Simulation summary

Within r2SCAN meta-GGA, a random alloy of SrHf0.125Sn0.875O3 [I4/mcm] (remark: The cell didn't keep the structure that is given, since the atoms of one kind of site moved 0.32 Å together, so its values are those of a distorted form) is found to have an average volume per atom of 13.3 Å3/atom.